Relaxed structures from a DFT study of ZrCpCl3 adsorbed on Si-terminated ZrSi2(021) (axes c < a < b)

They can include metastable forms and reference structures, such as a clean host or a free molecule. Learned potentials proposed many of the starting structures, and made any amorphous part.

A slab (C5Cl3H5Si36Zr19), relaxed in rev-vdW-DF2 with the first 30 atoms held:
68
Lattice="9.9472 0 0 -3.7619 9.2084 0 0 0 27.5" pbc="T T F"
Si 2.498 0.55 6
Si 4.559 3.619 6
Si 6.621 6.689 6
Si 7.399 1.712 6.352
Si -0.487 4.781 6.352
Si 1.575 7.851 6.352
Zr 9.669 0.187 7.045
Zr 1.783 3.256 7.045
Zr 3.845 6.326 7.045
Zr 4.782 1.242 7.301
Zr 6.844 4.311 7.301
Zr -1.041 7.381 7.301
Si -0.833 2.787 7.993
Si 1.229 5.856 7.993
Si 3.291 8.926 7.993
Si 2.007 0.879 8.345
Si 4.068 3.949 8.345
Si 6.13 7.018 8.345
Si 5.917 2.707 9.291
Si -1.969 5.777 9.291
Si 0.093 8.846 9.291
Si 8.756 0.8 9.642
Si 0.871 3.869 9.642
Si 2.932 6.939 9.642
Zr 3.141 2.345 10.335
Zr 5.202 5.414 10.335
Zr -2.683 8.484 10.335
Zr 6.14 0.33 10.591
Zr 8.202 3.4 10.591
Zr 0.316 6.469 10.591
Si 0.506 1.862 11.27
Si 2.566 4.961 11.298
Si 4.65 8.033 11.275
Si 5.401 3.046 11.639
Si -2.461 6.151 11.677
Si -0.436 9.165 11.67
Si 7.22 1.826 12.586
Si -0.626 4.925 12.635
Si 1.388 7.944 12.611
Si 2.214 2.981 12.921
Si 4.27 6.038 12.926
Si -3.534 9.05 13.089
Zr 4.534 1.402 13.611
Zr 6.591 4.47 13.595
Zr -0.401 2.473 13.833
Zr -1.253 7.543 13.786
Zr 3.731 8.64 13.847
Zr 1.698 5.566 14.052
Si 3.96 4.024 14.335
Si 1.873 1.165 14.532
Si 5.833 7.03 14.528
Si 7.006 1.973 14.924
Si -0.983 4.928 14.963
Si 1.264 8.208 14.983
Cl -1.955 8.017 16.367
Cl 2.171 5.338 16.655
Zr -0.065 6.462 17.078
H 7.247 4.711 17.535
H -0.359 3.377 17.787
Cl 1.121 8.498 17.842
C -1.844 5.021 18.131
C -0.618 4.316 18.272
C -1.758 6.203 18.916
H -2.531 6.961 19.009
C 0.219 5.063 19.144
H 1.232 4.798 19.434
C -0.487 6.225 19.545
H -0.108 7.012 20.192

A slab (C5Cl3H5Si36Zr19), relaxed in rev-vdW-DF2 with the first 30 atoms held:
68
Lattice="9.9472 0 0 -3.7619 9.2084 0 0 0 27.5" pbc="T T F"
Si 2.498 0.55 6
Si 4.559 3.619 6
Si 6.621 6.689 6
Si 7.399 1.712 6.352
Si -0.487 4.781 6.352
Si 1.575 7.851 6.352
Zr 9.669 0.187 7.045
Zr 1.783 3.256 7.045
Zr 3.845 6.326 7.045
Zr 4.782 1.242 7.301
Zr 6.844 4.311 7.301
Zr -1.041 7.381 7.301
Si -0.833 2.787 7.993
Si 1.229 5.856 7.993
Si 3.291 8.926 7.993
Si 2.007 0.879 8.345
Si 4.068 3.949 8.345
Si 6.13 7.018 8.345
Si 5.917 2.707 9.291
Si -1.969 5.777 9.291
Si 0.093 8.846 9.291
Si 8.756 0.8 9.642
Si 0.871 3.869 9.642
Si 2.932 6.939 9.642
Zr 3.141 2.345 10.335
Zr 5.202 5.414 10.335
Zr -2.683 8.484 10.335
Zr 6.14 0.33 10.591
Zr 8.202 3.4 10.591
Zr 0.316 6.469 10.591
Si 4.626 8.03 11.248
Si 0.52 1.903 11.279
Si 2.552 4.944 11.29
Si 5.42 3.014 11.638
Si -2.433 6.102 11.636
Si -0.384 9.183 11.655
Si 7.253 1.788 12.584
Si -0.62 4.878 12.598
Si 1.458 7.925 12.573
Si 4.259 5.964 12.952
Si -3.498 9.149 12.987
Si 2.302 2.929 13.084
Zr 6.636 4.403 13.569
Zr -1.181 7.527 13.626
Zr 4.597 1.357 13.655
Zr 3.774 8.595 13.831
Zr -0.383 2.486 13.871
Zr 1.661 5.53 13.962
Si 6.126 7.031 14.139
Si 4.049 4.114 14.538
Si 1.856 0.992 14.587
Si 7.047 1.939 14.923
Si -0.97 5.029 14.912
Si 1.252 8.087 14.925
Cl 5.121 7.767 16.096
Cl 1.499 4.629 16.647
Zr 3.711 5.651 16.932
H 5.058 2.746 17.069
H 6.774 4.822 17.147
C 4.97 3.619 17.711
C 5.881 4.709 17.762
Cl 2.559 7.532 18.019
C 3.942 3.866 18.66
C 5.418 5.623 18.746
H 3.086 3.223 18.85
H 5.883 6.571 19.009
C 4.22 5.101 19.303
H 3.605 5.583 20.057

A slab (C5Cl3H5Si36Zr19), relaxed in rev-vdW-DF2 with the first 30 atoms held:
68
Lattice="9.9472 0 0 -3.7619 9.2084 0 0 0 27.5" pbc="T T F"
Si 2.498 0.55 6
Si 4.559 3.619 6
Si 6.621 6.689 6
Si 7.399 1.712 6.352
Si -0.487 4.781 6.352
Si 1.575 7.851 6.352
Zr 9.669 0.187 7.045
Zr 1.783 3.256 7.045
Zr 3.845 6.326 7.045
Zr 4.782 1.242 7.301
Zr 6.844 4.311 7.301
Zr -1.041 7.381 7.301
Si -0.833 2.787 7.993
Si 1.229 5.856 7.993
Si 3.291 8.926 7.993
Si 2.007 0.879 8.345
Si 4.068 3.949 8.345
Si 6.13 7.018 8.345
Si 5.917 2.707 9.291
Si -1.969 5.777 9.291
Si 0.093 8.846 9.291
Si 8.756 0.8 9.642
Si 0.871 3.869 9.642
Si 2.932 6.939 9.642
Zr 3.141 2.345 10.335
Zr 5.202 5.414 10.335
Zr -2.683 8.484 10.335
Zr 6.14 0.33 10.591
Zr 8.202 3.4 10.591
Zr 0.316 6.469 10.591
Si 0.508 1.884 11.261
Si 2.55 4.946 11.257
Si 4.634 8.048 11.252
Si 5.446 3.011 11.646
Si -2.428 6.093 11.643
Si -0.379 9.165 11.657
Si 7.274 1.782 12.579
Si -0.59 4.867 12.581
Si 1.482 7.912 12.597
Si 4.291 6.026 12.928
Si 2.231 2.867 13.02
Si -3.511 9.12 13.011
Zr 4.588 1.351 13.627
Zr 6.71 4.395 13.605
Zr -1.218 7.518 13.61
Zr 3.774 8.592 13.842
Zr -0.373 2.471 13.863
Zr 1.721 5.547 13.874
Si 4.066 3.966 14.212
Si 6.108 7.01 14.225
Si 1.861 0.969 14.588
Si 7.063 1.919 14.934
Si -0.837 5.008 14.917
Si 1.151 8.138 14.986
Cl 5.022 7.695 16.138
Cl 3.03 4.837 16.177
Zr 2.422 7.334 17.086
H -0.773 7.2 17.327
H 0.499 4.829 17.471
Cl 6.926 0.317 17.86
C 0.751 5.723 18.037
C 0.083 6.972 17.957
C 0.719 7.861 18.86
C 1.8 5.839 18.996
H 0.469 8.908 19.005
H 2.487 5.048 19.288
C 1.771 7.16 19.509
H 2.46 7.583 20.235

A slab (C5Cl3H5Si36Zr19), relaxed in rev-vdW-DF2 with the first 30 atoms held:
68
Lattice="9.9472 0 0 -3.7619 9.2084 0 0 0 27.5" pbc="T T F"
Si 2.498 0.55 6
Si 4.559 3.619 6
Si 6.621 6.689 6
Si 7.399 1.712 6.352
Si -0.487 4.781 6.352
Si 1.575 7.851 6.352
Zr 9.669 0.187 7.045
Zr 1.783 3.256 7.045
Zr 3.845 6.326 7.045
Zr 4.782 1.242 7.301
Zr 6.844 4.311 7.301
Zr -1.041 7.381 7.301
Si -0.833 2.787 7.993
Si 1.229 5.856 7.993
Si 3.291 8.926 7.993
Si 2.007 0.879 8.345
Si 4.068 3.949 8.345
Si 6.13 7.018 8.345
Si 5.917 2.707 9.291
Si -1.969 5.777 9.291
Si 0.093 8.846 9.291
Si 8.756 0.8 9.642
Si 0.871 3.869 9.642
Si 2.932 6.939 9.642
Zr 3.141 2.345 10.335
Zr 5.202 5.414 10.335
Zr -2.683 8.484 10.335
Zr 6.14 0.33 10.591
Zr 8.202 3.4 10.591
Zr 0.316 6.469 10.591
Si 2.567 4.962 11.241
Si 0.491 1.866 11.279
Si 4.641 8.035 11.263
Si 5.442 3.038 11.642
Si -0.425 9.167 11.65
Si -2.447 6.111 11.671
Si 7.253 1.81 12.597
Si -0.588 4.839 12.597
Si 1.413 7.948 12.58
Si 2.191 2.912 12.966
Si 4.38 6.081 12.977
Si -3.558 9.046 13.041
Zr 4.554 1.348 13.583
Zr 6.692 4.446 13.648
Zr -1.241 7.513 13.671
Zr 1.72 5.57 13.826
Zr 3.73 8.627 13.845
Zr -0.4 2.428 13.957
Si 4.051 3.978 14.146
Si 1.91 0.989 14.466
Si 5.965 7.14 14.584
Si 6.921 1.96 14.919
Si 1.224 8.117 14.921
Si -0.811 5.03 14.953
Cl 3.043 4.961 16.069
Cl -0.584 1.718 16.666
Zr 0.919 3.662 16.901
H -0.368 6.611 17.336
Cl 2.666 2.099 17.625
H 7.992 4.501 17.934
C -0.094 5.75 17.941
C -0.931 4.65 18.272
H 2.02 6.213 18.504
C 1.164 5.546 18.569
C -0.192 3.775 19.115
C 1.098 4.334 19.305
H -0.545 2.832 19.524
H 1.908 3.889 19.875

A slab (C5Cl3H5Si36Zr19), relaxed in rev-vdW-DF2 with the first 30 atoms held:
68
Lattice="9.9472 0 0 -3.7619 9.2084 0 0 0 27.5" pbc="T T F"
Si 2.498 0.55 6
Si 4.559 3.619 6
Si 6.621 6.689 6
Si 7.399 1.712 6.352
Si -0.487 4.781 6.352
Si 1.575 7.851 6.352
Zr 9.669 0.187 7.045
Zr 1.783 3.256 7.045
Zr 3.845 6.326 7.045
Zr 4.782 1.242 7.301
Zr 6.844 4.311 7.301
Zr -1.041 7.381 7.301
Si -0.833 2.787 7.993
Si 1.229 5.856 7.993
Si 3.291 8.926 7.993
Si 2.007 0.879 8.345
Si 4.068 3.949 8.345
Si 6.13 7.018 8.345
Si 5.917 2.707 9.291
Si -1.969 5.777 9.291
Si 0.093 8.846 9.291
Si 8.756 0.8 9.642
Si 0.871 3.869 9.642
Si 2.932 6.939 9.642
Zr 3.141 2.345 10.335
Zr 5.202 5.414 10.335
Zr -2.683 8.484 10.335
Zr 6.14 0.33 10.591
Zr 8.202 3.4 10.591
Zr 0.316 6.469 10.591
Si 0.504 1.875 11.268
Si 2.579 4.964 11.268
Si 4.645 8.016 11.273
Si 5.41 3.072 11.666
Si 7.432 6.144 11.716
Si -0.436 9.177 11.667
Si 7.225 1.834 12.573
Si -0.702 4.926 12.617
Si 1.398 7.965 12.571
Si 2.173 2.994 12.845
Si 4.328 5.977 13.046
Si -3.534 9.081 13.045
Zr 4.533 1.411 13.608
Zr 6.614 4.436 13.765
Zr -1.243 7.547 13.765
Zr 3.729 8.632 13.787
Zr -0.417 2.511 13.873
Zr 1.642 5.575 13.874
Si 1.888 1.189 14.474
Si 3.738 3.943 14.473
Si 5.907 7.17 14.509
Si 7.028 1.878 14.907
Si 1.281 8.133 14.904
Si -0.833 5.014 15.002
Cl 5.802 4.378 16.424
Cl -1.491 8.317 16.423
Zr 6.884 6.513 17.072
H 3.78 7.193 17.255
H 9.204 0.107 17.389
C 4.641 7.293 17.913
Cl -1.19 5.254 18.045
C 5.511 8.409 17.988
C 5.107 6.312 18.83
H 4.662 5.335 18.997
C 6.514 8.118 18.952
H -2.604 8.767 19.223
C 6.261 6.824 19.476
H 6.865 6.304 20.213
